Task: estimate the HISS result for interstitial Mo in monoclinic HfO2 [P21/c] (net spin 1 μB at charge -1 and 0 μB at charge -2) (remark: this method missed its lab check).
Answer: (-/2-) double acceptor level above the valence band 6.15 eV and (-/2-) double acceptor level below the conduction band 0.43 eV

Q: What does HISS give for Pd substituting for Si (Pd$_{\mathrm{Si}}$) in 4H-SiC (on the hexagonal site of Si, net spin 0 μB at charge +2 and 1 μB at charge +1) (remark: this method missed its lab check)?
A: The (2+/+) double donor level above the valence band is 0.46 eV and the (2+/+) double donor level below the conduction band is 3.22 eV.